Calculated properties

When In-doped wurtzite AlN with In on 8.33% of cation sites ((0001) film at +2% biaxial strain, one quasi-random Al44In4N48 cell) is calculated with DFT-LDA (remark: not checked against measurements), the unit-cell parameter a is 3.184 Å and the unit-cell dimension along the c axis is 4.944 Å.
When wurtzite GaN with Mg on 25% of the cation sites and Ti on 25% of the cation sites (stress-free, one quasi-random Ga24Mg12Ti12N48 cell) is calculated with HSE (remark: not checked against measurements), the unit-cell parameter a is 3.261 Å and the unit-cell dimension along the c axis is 5.168 Å.
When (La, Ga) co-substituted perovskite CaTiO₃ (1 La on Ca sites and 1 Ga on Ti sites per 8 formula units) (one quasi-random cell, stress-free, space group P1, pseudocubic axes a ≤ b ≤ c) is calculated with GGA-PBEsol (remark: not checked against measurements), the cell parameter a is 3.809 Å, the b is 3.822 Å, the length of lattice vector c is 3.824 Å, the V per formula unit is 55.67 Å3, the average M–X–M angle between connected octahedra is 154.4 degrees and the largest absolute difference between a cell angle and 90° is 1.0 degrees.
We ran GGA-PBEsol on GaN:Mg,Ti (12.5 and 12.5 cat%, respectively), layered hexagonal structure with the layers fixed flat (stress-free, one quasi-random Ga36Mg6Ti6N48 cell) (remark: not checked against measurements) and found that its unit-cell parameter a is 3.363 Å and its unit-cell dimension along the c axis is 4.574 Å.
We ran r²SCAN+rVV10 on wurtzite-type Al₀.₇₅Sc₀.₂₅N doped with calcium on 4.17% of the cation sites and oxygen on 4.17% of the anion sites (stress-free, one quasi-random Al34Sc12Ca2N46O2 cell) (remark: not checked against measurements) and found that its unit-cell parameter a is 3.247 Å and its unit-cell dimension along the c axis is 5.010 Å.
When zinc blende GaN with Mg on 8.33% of the cation sites and O on 8.33% of the anion sites (stress-free, one quasi-random Ga44Mg4N44O4 cell) is calculated with DFT-LDA (remark: not checked against measurements), the unit-cell parameter a is 4.468 Å.
When NiTe2 (P-3m1) is measured, a = 3.869, c = 5.308 Å (melonite, cadmium iodide type). When 1T-NiTe₂ is calculated with RPBE (remark: without dispersion, so weakly bound layers or chains may lie too far apart), the a-axis lattice constant is 3.923 Å and the length of lattice vector c is 5.501 Å.
As measured, HfAl3 (I4/mmm) has a = 3.893, c = 8.925 Å (D022). When D022 HfAl₃ is calculated with GGA-PBEsol, the a-axis lattice constant is 3.913 Å and the length of lattice vector c is 8.834 Å.
When Sc-doped wurtzite GaN with Sc on 33.3% of cation sites (stress-free, one quasi-random Ga32Sc16N48 cell) is calculated with DFT-LDA, the unit-cell parameter a is 3.270 Å and the unit-cell dimension along the c axis is 5.142 Å.
When Sr₄Ti₃O₁₀ (Ruddlesden-Popper) ((001) film at +3% biaxial strain, space group Aea2, the ideal Ruddlesden-Popper cell's axes a ≤ b) is calculated with DFT-LDA (remark: not checked against measurements; the Ruddlesden-Popper cell can't hold tilts that may lower it), the cell parameter a is 3.964 Å, the b is 3.964 Å, the length of lattice vector c is 27.138 Å, the V per formula unit is 213.27 Å3 and the average M–X–M angle between connected octahedra is 170.1 degrees.
We ran r²SCAN+rVV10 on wurtzite GaN with Sc on 25% of the cation sites ((0001) film at 0% biaxial strain, one quasi-random Ga36Sc12N48 cell) (remark: not checked against measurements) and found that its unit-cell parameter a is 3.267 Å and its unit-cell dimension along the c axis is 5.192 Å.
When wurtzite AlN with 16.7% Ga and 16.7% Y on the cation sublattice (stress-free, one quasi-random Al32Ga8Y8N48 cell) is calculated with GGA-PBEsol (remark: not checked against measurements), the unit-cell parameter a is 3.241 Å and the unit-cell dimension along the c axis is 5.113 Å.
We ran r²SCAN+rVV10 on anatase-phase TiO₂ in which hafnium replaces 4 of the titanium atoms in 8 formula units (one quasi-random cell, stress-free, space group P21, the ideal anatase cell's axes a ≤ b) (remark: not checked against measurements) and found that its cell parameter a is 3.883 Å, its b is 3.883 Å, its length of lattice vector c is 10.043 Å, its V per formula unit is 37.85 Å3 and its largest absolute difference between a cell angle and 90° is 0.2 degrees.
We ran r²SCAN+rVV10 on Er-doped anatase TiO₂ with 1 Er on the Ti sublattice and 1 H at interstitial sites per 8 f.u. (lowest arrangement found, stress-free, space group Cm, the ideal anatase cell's axes a ≤ b) (remark: not checked against measurements) and found that its cell parameter a is 3.774 Å, its b is 3.815 Å, its length of lattice vector c is 9.994 Å, its V per formula unit is 35.97 Å3 and its largest absolute difference between a cell angle and 90° is 0.3 degrees.
When Mg-doped wurtzite BeO with Mg on 16.7% of cation sites (stress-free, one quasi-random Be40Mg8O48 cell) is calculated with r²SCAN (remark: not checked against measurements), the unit-cell parameter a is 2.796 Å and the unit-cell dimension along the c axis is 4.470 Å.
When polar orthorhombic HfO₂ (space group 29) with cation-site Sc at 12.5% and compensating O vacancies on 3.12% of the O sublattice (stress-free, one quasi-random Hf28Sc4O62 cell) is calculated with r²SCAN (remark: not checked against measurements), the unit-cell parameter a is 5.220 Å, the lattice parameter b is 5.041 Å and the unit-cell dimension along the c axis is 5.070 Å.